monoclinic (P21/c) ZrO2 with uncompensated vacancies on 1.56% of the O sites, clamped to the polar phase's (001) plane at -2% biaxial strain, in its own lowest orientation, Zr32O63 cell by r2SCAN+rVV10 (remark: not checked against measurements) -> pseudocubic short-axis length 4.960 angstrom, length of the middle pseudocubic axis 5.165 angstrom, longest edge of the pseudocubic cell 5.347 angstrom
polar orthorhombic (Pca21) ZrO$_{2}$ with Gd on 6.25% of the cation sites and compensating vacancies on 1.56% of the O sites, in-plane lattice fixed to the polar phase's (111) plane at -1% biaxial strain, most stable orientation of this phase, one Zr$_{30}$Gd$_{2}$O$_{63}$ special quasirandom structure by LDA (remark: not checked against measurements) -> pseudocubic short-axis length 5.035 angstrom, length of the middle pseudocubic axis 5.069 angstrom, longest edge of the pseudocubic cell 5.182 angstrom
monoclinic (P21/c) HfO2 with Ni on 6.25% of the cation sites and compensating vacancies on 3.12% of the O sites, stress-free, one quasi-random Hf30Ni2O62 cell by HSE06 (remark: not checked against measurements) -> pseudocubic short-axis length 5.131 angstrom, length of the middle pseudocubic axis 5.157 angstrom, longest edge of the pseudocubic cell 5.300 angstrom
antipolar Pbca HfO$_{2}$ doped with 25 cat.% Zr that successively fills adjacent cation planes perpendicular to the b axis of the polar phase, no applied stress or strain, modeled with a Hf$_{24}$Zr$_{8}$O$_{64}$ cell by r2SCAN+rVV10 -> pseudocubic short-axis length 5.002 angstrom, length of the middle pseudocubic axis 5.056 angstrom, longest edge of the pseudocubic cell 5.229 angstrom
HfO$_{2}$, tetragonal, S.G. P42/nmc, 12.5% of cation sites occupied by Si, σ = 0, single SQS configuration, Hf$_{28}$Si$_{4}$O$_{64}$ by r2SCAN+rVV10 (remark: not checked against measurements; the tetragonal cell is distorted, and is tetragonal only on average) -> pseudocubic short-axis length 5.000 angstrom, length of the middle pseudocubic axis 5.025 angstrom, longest edge of the pseudocubic cell 5.221 angstrom
tetragonal (P42/nmc) Hf0.5Zr0.5O2 with Ga on 6.25% of the cation sites and compensating vacancies on 1.56% of the O sites, clamped to the polar phase's (001) plane at 0% biaxial strain, in its own lowest orientation, one quasi-random Hf15Zr15Ga2O63 cell by r2SCAN+rVV10 (remark: not checked against measurements; the tetragonal cell is distorted, and is tetragonal only on average) -> pseudocubic short-axis length 5.027 angstrom, length of the middle pseudocubic axis 5.064 angstrom, longest edge of the pseudocubic cell 5.243 angstrom
Hf$_{0.5}$Zr$_{0.5}$O$_{2}$, tetragonal, S.G. P42/nmc, 6.25% of cation sites occupied by Ti, in-plane lattice fixed to the polar phase's (001) plane at 0% biaxial strain, most stable orientation of this phase, one Hf$_{15}$Zr$_{15}$Ti$_{2}$O$_{64}$ special quasirandom structure by r2SCAN+rVV10 (remark: not checked against measurements) -> pseudocubic short-axis length 5.019 angstrom, length of the middle pseudocubic axis 5.065 angstrom, longest edge of the pseudocubic cell 5.243 angstrom
monoclinic P21/c phase of HfO$_{2}$ with 12.5% of its cations replaced by Y, one adjacent cation plane after another along the c axis of the polar phase, and 3.12% of its O atoms removed for charge neutrality, no applied stress or strain, modeled with a Hf$_{28}$Y$_{4}$O$_{62}$ cell by r2SCAN+rVV10 (remark: not checked against measurements) -> pseudocubic short-axis length 5.127 angstrom, length of the middle pseudocubic axis 5.190 angstrom, longest edge of the pseudocubic cell 5.283 angstrom
antipolar Pbca ZrO$_{2}$ co-doped with 3.12% La on the cation sublattice and 1.56% F on the anion sublattice, σ = 0, single SQS configuration, Zr$_{31}$LaO$_{63}$F by PBEsol (remark: not checked against measurements) -> pseudocubic short-axis length 5.047 angstrom, length of the middle pseudocubic axis 5.095 angstrom, longest edge of the pseudocubic cell 5.260 angstrom
Pbcn-phase Hf$_{0.5}$Zr$_{0.5}$O$_{2}$ with Lu substituting 6.25% of the cations, compensated by O vacancies at 1.56% of O sites, σ = 0, single SQS configuration, Hf$_{15}$Zr$_{15}$Lu$_{2}$O$_{63}$ by r2SCAN (remark: not checked against measurements) -> pseudocubic short-axis length 4.968 angstrom, length of the middle pseudocubic axis 5.246 angstrom, longest edge of the pseudocubic cell 5.725 angstrom
monoclinic HfO$_{2}$, space group P21/c, with Ti substituted on 6.25% of the cation sublattice, in-plane lattice fixed to the polar phase's (111) plane at -2% biaxial strain, most stable orientation of this phase, one Hf$_{30}$Ti$_{2}$O$_{64}$ special quasirandom structure by PBEsol (remark: not checked against measurements; the monoclinic phase is strongly distorted) -> pseudocubic short-axis length 5.007 angstrom, length of the middle pseudocubic axis 5.123 angstrom, longest edge of the pseudocubic cell 5.333 angstrom
In-Ta co-doped Pbcn HfO$_{2}$ (3.12 cat.% In, 3.12 cat.% Ta), σ = 0, single SQS configuration, Hf$_{30}$InTaO$_{64}$ by r2SCAN (remark: not checked against measurements) -> pseudocubic short-axis length 4.901 angstrom, length of the middle pseudocubic axis 5.221 angstrom, longest edge of the pseudocubic cell 5.742 angstrom
P21/c HfO$_{2}$ with 3.12% of the cations replaced by Sr, charge-balanced by O vacancies at 1.56% site concentration, in-plane lattice fixed to the polar phase's (001) plane at -1% biaxial strain, most stable orientation of this phase, one Hf$_{31}$SrO$_{63}$ special quasirandom structure by r2SCAN+rVV10 (remark: not checked against measurements) -> pseudocubic short-axis length 4.972 angstrom, length of the middle pseudocubic axis 5.191 angstrom, longest edge of the pseudocubic cell 5.299 angstrom
antipolar orthorhombic (Pbca) HfO2 with In on 6.25% of the cation sites and compensating vacancies on 1.56% of the O sites, stress-free, one quasi-random Hf30In2O63 cell by r2SCAN+rVV10 (remark: not checked against measurements) -> pseudocubic short-axis length 5.007 angstrom, length of the middle pseudocubic axis 5.051 angstrom, longest edge of the pseudocubic cell 5.226 angstrom
ZrO$_{2}$ in the tetragonal P42/nmc structure with Sc replacing 6.25% of the cations, charge-balanced by vacancies on 1.56% of the O sites, in-plane lattice fixed to the polar phase's (111) plane at +3% biaxial strain, most stable orientation of this phase, one Zr$_{30}$Sc$_{2}$O$_{63}$ special quasirandom structure by LDA (remark: not checked against measurements; the tetragonal cell is distorted, and is tetragonal only on average) -> pseudocubic short-axis length 5.079 angstrom, length of the middle pseudocubic axis 5.096 angstrom, longest edge of the pseudocubic cell 5.180 angstrom
polar orthorhombic (Pca21) ZrO2 with Ba on 3.12% of the cation sites and compensating vacancies on 1.56% of the O sites, clamped to the polar phase's (001) plane at 0% biaxial strain, in its own lowest orientation, one quasi-random Zr31BaO63 cell by LDA (remark: not checked against measurements) -> pseudocubic short-axis length 5.017 angstrom, length of the middle pseudocubic axis 5.056 angstrom, longest edge of the pseudocubic cell 5.232 angstrom